DFT results

r²SCAN run on BaInO₃ (No. 221) finished: V/N = 15.2 A^3/atom
HSE06 run on cubic SZn finished: theoretical direct band gap = 3.43 eV [expt.: band gap = 3.6 eV (sphalerite, at Γ)]
r2SCAN+rVV10 run on O₃₆Pb₁₈Ti₅W (No. 8), treated as non-magnetic finished: formation energy = -1.74 eV atom⁻¹
r²SCAN run on Bi₂₉In₃₁O (No. 8), (001) slab finished: r²SCAN adsorption energy E_ads of molecularly adsorbed H₂O = -0.38 eV
r²SCAN run on CoOsP (Pnma) finished: ρ = 12.02 g/cm³, cohesive energy per atom = 5.54 eV atom⁻¹, total DOS at the Fermi energy = 0.14 per eV per atom
r²SCAN run on PdV₃ (No. 129) finished: rigidity modulus = 55 GPa, elastic modulus (E) = 148 GPa
r²SCAN run on Ir₃MgO₆ (No. 4) finished: maximum local moment m_max = 0.24 μB, saturation magnetisation μ_0M_s = 0.00 T, energy gain of the FM state over the most stable alternative spin configuration = -5 meV per magnetic atom
r²SCAN run on PdAuBe2 (Fm-3m) finished: magnetic moment per atom = 0.00 μB per atom
r2SCAN+rVV10 run on Se₂Sn (No. 186) finished: ρ = 5.82 g/cm³, E_hull (compound itself excluded from the hull) = 53 meV/atom, cohesive energy per atom = 3.32 eV atom⁻¹ [expt.: Se2Sn (P-3m1): cohesive energy = 3.03 eV per atom (heats of formation); Se2Sn (trigonal, P-3m1): density = 6.01 g/cm³]
r2SCAN+rVV10 run on Cs₂PdTe₂ (No. 71) finished: ρ = 5.50 g/cm³, E_hull (compound itself excluded from the hull) = -23 meV/atom, cohesive energy per atom = 3.17 eV atom⁻¹
r²SCAN run on S₂Sc₃Si (No. 71), (001) slab (remark: on (001), N next to Sc, H to Sc and Si) finished: r2SCAN NH₃(g) dissociative chemisorption barrier = 0.21 eV, r2SCAN NH₃* dissociation barrier = 1.16 eV, transition-state (TS) energy for NH₃ splitting at the r2SCAN level = 0.21 eV, final-state energy for NH₃ dissociation onto adjacent sites (r2SCAN) = -0.17 eV
r²SCAN run on PtSbSn (No. 198) finished: V/N = 23.2 A^3/atom